We ran r²SCAN+rVV10 on VNb2TaSe8 (R3m) and found that its DOS at the Fermi level is 0.33 per eV per atom.
When PdNi6Sc12 (Im-3) is calculated with r2SCAN, the average partial charge on scandium by Bader partitioning is 1.26 e, the average partial charge on nickel by Bader partitioning is -1.89 e and the average partial charge on palladium by Bader partitioning is -2.83 e.
We ran r²SCAN+U on Np3AgTl4O12 (Im-3m) and found that its per-atom electron population of the occupied Tl(6s) states is 1.8, its centroid of the occupied Tl 6s PDOS (E_F = 0) is -2.59 eV, its per-atom electron population of the occupied Tl(6p) states is 0.5, its centroid of the occupied Tl 6p PDOS (E_F = 0) is -3.01 eV, its per-atom electron population of the occupied Ag(4d) states is 9.6 and its centroid of the occupied Ag 4d PDOS (E_F = 0) is -2.37 eV.
We ran r²SCAN+rVV10 on TlNa5Se4 (P21/m) and found that its mean Bader atomic volume of sodium is 10.2 Å3, its mean Bader atomic volume of thallium is 26.5 Å3 and its mean Bader atomic volume of selenium is 45.4 Å3.
We ran HSE06 on SrCr3(P2O7)2 (P21/c) and found that its computed direct band gap is 3.85 eV.
We ran r2SCAN on LiBaB9O15 (R3c) and found that its mean Bader atomic volume of lithium is 3.5 Å3, its mean Bader atomic volume of barium is 25.1 Å3, its mean Bader atomic volume of boron is 1.5 Å3 and its mean Bader atomic volume of oxygen is 16.5 Å3.
When Pd12FeMg3 (P4/mmm) is calculated with r2SCAN, the per-atom electron population of the occupied Fe(3d) states is 6.3, the centroid of the occupied Fe 3d PDOS (E_F = 0) is -3.99 eV, the per-atom electron population of the occupied Pd(4d) states is 9.4 and the centroid of the occupied Pd 4d PDOS (E_F = 0) is -2.65 eV.
We ran r2SCAN on Al2FeHf (Pnma) and found that its per-atom electron population of the occupied Hf(5d) states is 3.1, its centroid of the occupied Hf 5d PDOS (E_F = 0) is -2.29 eV, its per-atom electron population of the occupied Fe(3d) states is 6.9, its centroid of the occupied Fe 3d PDOS (E_F = 0) is -2.13 eV, its per-atom electron population of the occupied Al(3p) states is 2.3 and its centroid of the occupied Al 3p PDOS (E_F = 0) is -3.37 eV.
When the 193Ir Mössbauer spectrum of IrCoAcO6 (P312) is calculated with r2SCAN, the Ir Mössbauer isomer shift with respect to iridium metal is 0.65 mm/s.
We ran r2SCAN on InZr2Sc (Cmcm) and found that its principal EFG component V_zz at the Sc site is -0.37 ×10²¹ V/m², its Sc quadrupolar asymmetry parameter η_Q is 0.09, its size of the Sc NMR quadrupolar coupling C_Q is 1.99 MHz, its highest NQR transition frequency for Sc is 0.426 MHz, its principal EFG component V_zz at the Zr site is 2.05 ×10²¹ V/m² and its Zr quadrupolar asymmetry parameter η_Q is 0.41.
We ran r2SCAN on NiSbF (Pmmn) and found that its unscreened free-electron (Drude) plasma energy is 4.90 eV, its minimum unscreened plasma energy over polarizations is 2.97 eV, its lowest-energy plasmon is 13.11 eV, its solar-weighted absorptance of an optically thick sample is 44 %, its T_vis of a 10 nm film is 31 % and its spectral width of the hyperbolic regime is 0.00 eV.
We ran r2SCAN on ZnRh2La2 (Immm) and found that its wavelength of the reflectance dip is 470 nm and its R at the reflectance dip is 46 %.